TM run on CdAlB₄ (P6/mmm) finished: atomic volume = 9.5 Å^3/atom
DD-RSH-CAM run on H₄PbNCl₃ (R3), +1.12% [1-100]/[0001] shear strain finished: calculated minimum direct energy gap = 4.779 eV
PET-OMat-S (machine-learned potential) run on ordered HgTe₀.₇₅Se₀.₂₅ (P-43m) finished: polycrystalline transverse sound velocity = 1.387 km/s, Debye temperature Θ_D from the average sound velocity = 140.8 K
HSE06 run on Ti2PdCu (P4/mmm) finished: K_0 = 157 GPa
WC run on tetragonal palladium oxide (P4₂/mmc), uniaxial strain ε = +3% along [001] finished: calculated E_g = 0.00 eV [measured: unstrained PdO (P42/mmc): band gap 1.0 eV]
r2SCAN run on Ni2Ru3 (R-3m), on the lattice of Ni2Cu3 finished: density of states within about 0.2 eV of the Fermi energy = 1.184 states/eV per atom
PET-OMat-S (machine-learned potential) run on Cr₂Ta₂C₃ (C2/m) (remark: without LO-TO splitting) finished: ω_max(Γ) = 732 cm⁻¹
WC run on Sr₂MgH₆ (P-3m1) finished: atomic volume = 11.7 Å^3/atom
HSE06+D3(BJ) run on W3MoS3Se5 (P3m1), at 1.5 GPa finished: calculated minimum direct energy gap = 1.584 eV
r2SCAN run on Y₄PAsBi₂ (P2/m) finished: density of states within about 0.2 eV of the Fermi energy = 0.141 states/eV per atom
PET-OMat-S (machine-learned potential) run on D03 Cu₃Al, biaxial ε_∥ = +1%, (111) plane finished: lowest zone-centre optic mode frequency (negative when imaginary) = 145.6 cm⁻¹
PBEsol run on Pt₅In (P-62m) finished: phonon-limited basal-plane resistivity at 300 K = 20.13 μΩ-cm, 300 K lattice-scattering resistivity along c = 28.12 μΩ-cm, λ_ep = 0.448, electronic mean free path ℓ at 300 K = 5.620 nm